Simulation summary

We ran B2GP-PLYP-D3(BJ)//ωB97X-D3(BJ) on the gas-phase dissociative electron attachment e⁻ + PEt2 → PEt⁻ + C2H5 (remark: not checked against measurements) and found that its thermochemical threshold energy at 0 K is 2.05 eV.

We ran B2GP-PLYP-D3(BJ)//ωB97X-D3(BJ) on the gas-phase dissociative ionization e⁻ + NHMe → CH2=NH + H⁺ + 2 e⁻ (parent molecule: methylaminyl radical) (remark: not checked against measurements) and found that its thermochemical threshold energy at 0 K is 14.87 eV.

We ran B2GP-PLYP-D3(BJ)//ωB97X-D3(BJ) on the gas-phase dissociative electron attachment e⁻ + V(OH) → V⁻ + OH (remark: not checked against measurements) and found that its thermochemical threshold energy at 0 K is 3.92 eV.

We ran r²SCAN-D4//ωB97X-D3(BJ) on the gas-phase dissociative ionization e⁻ + SiH3(NHMe) → SiH3 + NHMe⁺ (rearranged) + 2 e⁻ (remark: not checked against measurements) and found that its thermochemical threshold energy at 0 K is 9.92 eV.

We ran CCSD(T)//ωB97X-D3(BJ) on the gas-phase dissociative ionization e⁻ + Te(vinyl)Cl → TeCl⁺ + C2H3 + 2 e⁻ (remark: not checked against measurements) and found that its thermochemical threshold energy at 0 K is 11.45 eV.

We ran CCSD(T)//ωB97X-D3(BJ) on gas-phase negative ion formation via e⁻ + InH3(AsH3) → InH2(AsH3) + H⁻ (remark: not checked against measurements) and found that its thermochemical threshold energy at 0 K is 2.37 eV.

We ran ωB97M-V//ωB97X-D3(BJ) on the gas-phase dissociative electron attachment e⁻ + WOCl4(NHMe2) → WOCl3(NHMe2) + Cl⁻ (remark: not checked against measurements) and found that its thermochemical threshold energy at 0 K is -1.40 eV.

We ran B2GP-PLYP-D3(BJ)//ωB97X-D3(BJ) on the gas-phase dissociative electron attachment e⁻ + Hf(CH2Ph)Cl3 → Hf(CH2Ph)Cl2 + Cl⁻ (remark: not checked against measurements) and found that its thermochemical threshold energy at 0 K is 1.64 eV.

We ran r²SCAN-D4//ωB97X-D3(BJ) on the formation of the HfH2⁺/H⁻ ion pair in electron collisions with free HfH3 molecules (remark: not checked against measurements) and found that its thermochemical threshold energy at 0 K is 9.59 eV.

We ran B2GP-PLYP-D3(BJ)//ωB97X-D3(BJ) on the gas-phase dissociative electron attachment e⁻ + NbOF2 → NbF2 + O⁻ (remark: not checked against measurements) and found that its thermochemical threshold energy at 0 K is 6.01 eV.

When the gas-phase dissociative electron attachment e⁻ + Ru(CO)3(tBu-dad) → Ru(CO)3 + tBu-dad⁻ (tBu-dad: 1,4-di-tert-butyl-1,4-diazabutadiene) is calculated with ωB97M-V//ωB97X-D3(BJ) (remark: not checked against measurements), the thermochemical threshold energy at 0 K is 2.27 eV.

We ran ωB97M-V//ωB97X-D3(BJ) on the gas-phase dissociative ionization e⁻ + AlMe(NMe3) → AlMe⁺ + NMe3 + 2 e⁻ (remark: not checked against measurements) and found that its thermochemical threshold energy at 0 K is 8.26 eV.

When the gas-phase dissociative ionization e⁻ + SnF(OH)2 → SnF(OH) + OH⁺ + 2 e⁻ is calculated with ωB97M-V//ωB97X-D3(BJ) (remark: not checked against measurements), the thermochemical threshold energy at 0 K is 14.62 eV.

When the gas-phase dissociative electron attachment e⁻ + IrH2 → IrH⁻ + H is calculated with r²SCAN-D4//ωB97X-D3(BJ) (remark: not checked against measurements), the thermochemical threshold energy at 0 K is 1.82 eV.

When the gas-phase ion-pair formation e⁻ + InH2(OEt) → InH2⁻ + OEt⁺ (rearranged) + e⁻ is calculated with ωB97M-V//ωB97X-D3(BJ) (remark: not checked against measurements), the thermochemical threshold energy at 0 K is 8.20 eV.

We ran PBE0-D3(BJ)//ωB97X-D3(BJ) on the gas-phase electron-impact dissociative ionization e + CoF2Cl → CoFCl⁺ + F + 2e (remark: not checked against measurements) and found that its thermochemical threshold energy at 0 K is 13.58 eV.

We ran CCSD(T)//ωB97X-D3(BJ) on the gas-phase dissociative electron attachment e⁻ + Te(tBu)F → Te(tBu) + F⁻ (remark: not checked against measurements) and found that its thermochemical threshold energy at 0 K is 0.30 eV.

We ran ωB97M-V//ωB97X-D3(BJ) on the gas-phase ion-pair formation e⁻ + Sn(allyl)Me3 → Sn(allyl)Me2⁺ + CH3⁻ + e⁻ (remark: not checked against measurements) and found that its thermochemical threshold energy at 0 K is 8.99 eV.

We ran PBE0-D3(BJ)//ωB97X-D3(BJ) on the electron-attachment-induced fragmentation of vapor-phase IrH(CO) into Ir(CO)⁻ and neutral H (remark: not checked against measurements) and found that its thermochemical threshold energy at 0 K is 1.50 eV.

We ran B2GP-PLYP-D3(BJ)//ωB97X-D3(BJ) on the gas-phase dissociative electron attachment e⁻ + MoCp(CO)2(NO) → MoCp(CO)2 + NO⁻ (remark: not checked against measurements) and found that its thermochemical threshold energy at 0 K is 3.95 eV.

We ran CCSD(T)//ωB97X-D3(BJ) on the gas-phase dissociative electron attachment e⁻ + InH(OEt) → In(OEt)⁻ + H (remark: not checked against measurements) and found that its thermochemical threshold energy at 0 K is 0.65 eV.

When the gas-phase dissociative ionization e⁻ + SnMe3(NSi2H6) → SnMe3 + NSi2H6⁺ (rearranged) + 2 e⁻ is calculated with B2GP-PLYP-D3(BJ)//ωB97X-D3(BJ) (remark: not checked against measurements), the thermochemical threshold energy at 0 K is 9.58 eV.

When the gas-phase electron-impact dissociative ionization e + HfF(NH3) → Hf(NH3)⁺ + F + 2e is calculated with B2GP-PLYP-D3(BJ)//ωB97X-D3(BJ) (remark: not checked against measurements; spin-contaminated), the thermochemical threshold energy at 0 K is 12.51 eV.

When the formation of the VBr2⁺/Br⁻ ion pair in electron collisions with free VBr3 molecules is calculated with r²SCAN-D4//ωB97X-D3(BJ) (remark: not checked against measurements), the thermochemical threshold energy at 0 K is 8.40 eV.